Ag2CdS2 (#14) / GGA-PBEsol / G_H: 8.54 GPa / Hill Young's modulus E_H: 24.46 GPa / Hill-averaged Poisson ratio: 0.433 / longitudinal sound speed in the polycrystalline material: 3.298 km s⁻¹ / polycrystalline transverse sound velocity: 1.137 km s⁻¹